Computed values

According to r2SCAN, PtPdSi (Pnma) has a D(E) averaged from about 0.4 eV below to about 0.4 eV above E_F of 0.179 states/eV per atom. According to LDA, a neutral Br-site vacancy (V_Br) (next to 2 Ge and 1 Pb) in a sheet of PbGe2Br6 (calculated in a cell of 27 atoms) (remark: doubtful) has a net spin magnetic moment per cell of 0.492 μ_B and a maximum local spin moment of 0.052 μ_B.